Calculated properties

magnesium sulfide MgS2 in No. 166, (11-20) slab, thickness t = 4.0 Å by PET-OMAD-S (machine-learned potential) => surface energy γ 0.54 J/m2
aluminum gallium phosphide Al3GaP4 in No. 8, (010) slab, thickness t = 5.8 Å by DFT-PBE (remark: doubtful: it includes the strain energy of another functional's geometry) => surface energy γ 0.82 J/m2
CCr2O(11-20) surface in No. 187, thickness t = 4.1 Å by AM05 (remark: doubtful: it includes the strain energy of another functional's geometry) => surface energy γ 2.45 J/m2
CuPt-ordered AsIn2Sb(11-20) surface, thickness t = 8.9 Å by DFT-PBEsol => surface energy γ 0.44 J/m2
HfSnSe4 in I41/a, (001) surface, 10.3 Å film by PET-OMat-S (machine-learned potential) => surface energy γ 0.33 J/m2
Sc2O3 in P-3m1, (0001) surface, 5.5 Å film by rigid-ion Morse (force field) => surface energy γ 0.53 J/m2
wurtzite HgTe(10-10) surface in No. 186, thickness t = 4.0 Å by CHGNet 0.3.0 (machine-learned potential) => surface energy γ 0.02 J/m2
cubic Br6Rb2Sn(111) surface, thickness t = 6.4 Å by DFT (LDA) => surface energy γ 0.16 J/m2
titanium molybdenum nitride TiMoN2 in No. 187, (11-20) slab, thickness t = 8.5 Å by DFT-PBE (remark: doubtful: it includes the strain energy of another functional's geometry) => surface energy γ 2.63 J/m2
GeNiPtSi(100) surface in No. 31, thickness t = 8.7 Å by DFT-PBEsol => surface energy γ 1.67 J/m2
geikielite (MgTiO3) in R-3, (0001) surface, 18.5 Å film by rigid-ion Morse (force field) => surface energy γ 1.09 J/m2
tungsten molybdenum silicide WMoSi4 in No. 65, (010) slab, thickness t = 11.7 Å by DFT (LDA) => surface energy γ 2.79 J/m2
gallium selenide Ga2Se3 in No. 167, (0001) slab, thickness t = 8.8 Å by DFT-PBEsol => surface energy γ 0.00 J/m2
cobalt phosphide CoP2 in No. 14, (010) slab, thickness t = 11.1 Å by DFT-PBE => surface energy γ 1.62 J/m2
nisbite (NiSb2), (001) slab, thickness t = 11.7 Å by r²SCAN+rVV10 (remark: doubtful: it includes the strain energy of another functional's geometry) => surface energy γ 1.13 J/m2
PdF2-type F2Mg(001) surface, thickness t = 4.9 Å by SevenNet-l3i5 (machine-learned potential) => surface energy γ 0.67 J/m2
CdFSbSr(100) surface in No. 129, thickness t = 8.9 Å by RPBE => surface energy γ 0.48 J/m2
CN2Ta3(010) surface in No. 38, thickness t = 13.7 Å by PET-OMAD-S (machine-learned potential) => surface energy γ 3.18 J/m2
rock-salt CZr(001) surface, thickness t = 9.4 Å by DFT-PBEsol (remark: doubtful: it includes the strain energy of another functional's geometry) => surface energy γ 1.85 J/m2 [measured: CZr (Fm-3m): mean surface energy 0.9 J/m²]
intermetallic FeAl(110) surface in No. 221, thickness t = 6.1 Å by MEAM (force field) => surface energy γ 1.66 J/m2
AgAsO2 in C2, (001) surface, 12.6 Å film by WC (remark: doubtful: it includes the strain energy of another functional's geometry) => surface energy γ 0.31 J/m2
intermetallic NbNiAl2(100) surface in No. 119, thickness t = 3.8 Å by DFT-PBE (remark: doubtful: it includes the strain energy of another functional's geometry) => surface energy γ 1.72 J/m2
γ-Ni(001) surface, thickness t = 8.7 Å by MACE-MPA-0 (machine-learned potential) => surface energy γ 3.28 J/m2 [measured: Ni (Fm-3m): mean surface energy 2.28 J/m² (solid-vapor surface)]
aluminum antimonide AlSb in No. 216, (110) slab, thickness t = 13.1 Å by RPBE (remark: doubtful: it includes the strain energy of another functional's geometry) => surface energy γ 0.48 J/m2